rhombohedral ordered Hg0.25Cd0.75S0.75Te0.25 (space group R3m) by SevenNet-l3i5 (machine-learned potential) => E_f -0.48 eV per atom
orthorhombic PtAuIn (space group Imma) by r2SCAN => E_f -0.36 eV per atom
trigonal KCu3Se2 (space group P-3m1) by r2SCAN => E_f -0.51 eV per atom
ZrAuIn (space group F-43m) by r2SCAN => E_f -0.62 eV per atom
Zr2AuGa (space group Pmm2) by r2SCAN+rVV10 (remark: doubtful: it includes the strain energy of another functional's geometry) => E_f -0.55 eV per atom
As2Te5 (space group Fdd2) by PBEsol => E_f 0.14 eV per atom
Ni2AuSn (space group Cmcm) by MACE-MPA-0 (machine-learned potential) => E_f -0.11 eV per atom
orthorhombic Cd2HgSSe2 (space group Cmc2_1) by WC => E_f -0.43 eV per atom
Ge3SnC4 (space group Pm) by PET-OMAD-S (machine-learned potential) => E_f 0.83 eV per atom
tetragonal Rh4IrAl5 (space group P4/mmm) by revTPSS (remark: doubtful: it includes the strain energy of another functional's geometry) => E_f -1.06 eV per atom
monoclinic ordered BeTe0.25S0.75 (space group Pm) by r2SCAN (remark: doubtful: it includes the strain energy of another functional's geometry) => E_f -0.88 eV per atom
rhombohedral InB4P5 (space group R3m) by PET-OMat-S (machine-learned potential) => E_f -0.20 eV per atom